{"compound": "(001) Ba₂Ta₅O₉ surface", "space_group": "P4/mmm", "method": "r²SCAN", "remark": "on the Ba side of (001), C next to Ba and Ta, H to Ta", "CH₄ dissociated-state energy with the fragments next to each other (r2SCAN meta-GGA) [eV]": -1.72}
{"compound": "(114) ThMg₂Pd₅ surface", "space_group": "I4/mmm", "method": "r²SCAN", "remark": "on (114), C next to Th, H to Pd", "CH₄ dissociated-state energy with the fragments next to each other (r2SCAN meta-GGA) [eV]": 0.22}
{"compound": "(010) Sc₃MgAl surface", "space_group": "Cmcm", "method": "r²SCAN", "remark": "on (010), C next to Sc, H to Mg and Sc", "CH₄ dissociated-state energy with the fragments next to each other (r2SCAN meta-GGA) [eV]": -0.91}
{"compound": "(201̄) Sr₂PtZn₃ surface", "space_group": "Cm", "method": "r²SCAN", "remark": "on the first side of (20−1), C next to Sr, H to Pt", "CH₄ dissociated-state energy with the fragments next to each other (r2SCAN meta-GGA) [eV]": 0.24}
{"compound": "LiMnSiO4", "space_group": "Cmcm", "system": "(110) surface", "method": "r²SCAN", "remark": "on (110), C next to Mn, H to O", "CH₄ dissociated-state energy with the fragments next to each other (r2SCAN meta-GGA) [eV]": 0.31}
{"compound": "(100) Cu₂SiSeS₂ surface", "space_group": "Imm2", "method": "r²SCAN", "remark": "on (100), C next to Si, H to S", "CH₄ dissociated-state energy with the fragments next to each other (r2SCAN meta-GGA) [eV]": -0.12}
{"compound": "(110) zinc-blende ZnPo surface", "method": "r²SCAN", "remark": "on (110), nearest to Po and Zn", "CH₄ dissociated-state energy with the fragments next to each other (r2SCAN meta-GGA) [eV]": 1.68}
{"compound": "(110) CsCl-type TiCo surface", "method": "r²SCAN", "remark": "on (110), next to Co and Ti", "CH₄ dissociated-state energy with the fragments next to each other (r2SCAN meta-GGA) [eV]": -0.89}